Simulation summary

Task: estimate the Meep, on r2SCAN result for TaIr6InB in F-43m.
Answer: contrast for dense lines and spaces on the mask 95.7 % and best focus (BF) difference between two pitches on the photomask 6.4 nm

Q: What does r2SCAN+rVV10 give for BaSr2CaSnSeS4 in P1?
A: The bulk modulus is 47 GPa.